Simulation summary

Compound; Symmetry; System; Theory; Remark; Result
monoclinic LaTaO4; P2_1/c; tantalum on the lanthanum site, in the growth that favours it most; r²SCAN with HSE06 band edges; further charges may be stable; "formation energy with Fermi level at valence band top (charge +2) -6.53 eV; formation energy with Fermi level at valence band top (charge +1) -2.23 eV"
BaIn2Se4; Fddd; hydrogen at an interstitial site, in the growth that favours it most; r²SCAN+rVV10 with HSE06 band edges; -; "formation energy with Fermi level at valence band top (charge +1) 0.23 eV; formation energy with Fermi level at valence band top (charge -1) 3.56 eV"